formula & symmetry & functional & result \\
\hline
PbHClF2 & P2_1/m, monoclinic & HSE06 & calculated smallest valence-to-conduction band separation at the same k-point 5.21 eV; calculated SOC-corrected band gap 4.68 eV; calculated direct gap E_g,dir with spin-orbit coupling included 4.68 eV \\
InYLa2N & P4/mmm, tetragonal & r2SCAN+rVV10 & V_zz at the La nucleus -22.6 ×10²¹ V/m²; EFG asymmetry (La) 0.09; size of the La NMR quadrupolar coupling C_Q 113 MHz; frequency of the uppermost La NQR line 24.1 MHz; V_zz at the Y nucleus -18.4 ×10²¹ V/m²; EFG asymmetry (Y) 0.00 \\